Computed values

substitutional Pt on the Ta site in amorphous TaB₂ (mean over sites) was studied in PBEsol on r2SCAN geometries (remark: not checked against measurements; a learned potential made the glass; sites were chosen for an easy hop of the host's atom), where its barrier to hop into a neighbouring Ta vacancy equals 0.65 eV. substitutional Ga on the Ta site in amorphous Ir₄₅Ta₅₅ (mean over sites) was studied in DFT (r2SCAN) (remark: not checked against measurements; a learned potential made the glass; some hops end in hardly any well; only 2 sites gave a value; sites were chosen for an easy hop of the host's atom), where its barrier to hop into a neighbouring Ta vacancy equals 0.13 eV. substitutional Bi on the Ta site in amorphous TaB₂ (mean over sites) was studied in DFT (r2SCAN) (remark: not checked against measurements; a learned potential made the glass; other atoms move most in some hops; only 2 sites gave a value; sites were chosen for an easy hop of the host's atom), where its barrier to hop into a neighbouring Ta vacancy equals 1.04 eV. substitutional Be on the Ta site in amorphous Ta₅₀Si₂₀N₃₀ (mean over sites) was studied in RPBE on r2SCAN geometries (remark: not checked against measurements; a learned potential made the glass; some hops end in hardly any well; sites were chosen for an easy hop of the host's atom), where its barrier to hop into a neighbouring Ta vacancy equals 0.65 eV. substitutional Bi on the Ta site in amorphous Ta₅₀Si₂₀N₃₀ (mean over sites) was studied in RPBE on r2SCAN geometries (remark: not checked against measurements; a learned potential made the glass; some hops end in hardly any well; only 2 sites gave a value; sites were chosen for an easy hop of the host's atom), where its barrier to hop into a neighbouring Ta vacancy equals 0.32 eV. substitutional Au on the Ta site in amorphous Ta₄N (mean over sites) was studied in DFT (r2SCAN) (remark: not checked against measurements; a learned potential made the glass; sites were chosen for an easy hop of the host's atom), where its barrier to hop into a neighbouring Ta vacancy equals 0.90 eV. substitutional Li on the Ta site in amorphous TaC (mean over sites) was studied in DFT (r2SCAN) (remark: not checked against measurements; a learned potential made the glass; other atoms move most in some hops; some hops don't start from their lowest state; only 2 sites gave a value; sites were chosen for an easy hop of the host's atom), where its barrier to hop into a neighbouring Ta vacancy equals 0.18 eV and its activation energy of the vacancy hop relative to Ta's own (barrier difference less binding) equals -1.15 eV.